DFT results

Within r²SCAN on r²SCAN+rVV10 geometries, a surface Y atom (bonded to 5 O, and to O of the adsorbate; 1.0 Å below the adsorbate-free surface's top heavy atom; one of 3 alike) beside reacted acetic acid (split into C2H3O2 (on Y) and H (on O)) on adsorbate-free Y2O3(111) in the bixbyite structure (coverage = 0.52/nm2) (remark: other products may be lower) is found to have a Bader atomic charge q(Y) in the electronic ground state of 2.22 e, an atoms-in-molecules (AIM) charge on Y with the core vacancy present and its charge counted of 2.54 e and a spread of the Y 3d5/2 initial-state shifts across like atoms (highest minus lowest) of 0.21 eV.

Y adatom on free-standing 1H-WS2 monolayer with a W monovacancy (at its landing site) was studied in r²SCAN+rVV10, where its QTAIM charge of Y equals 1.87 e, its Hirshfeld magnetic moment of Y equals 0.02 μ_B, its total magnetic moment equals 1 μ_B and its shortest Y-S distance equals 2.46 Å.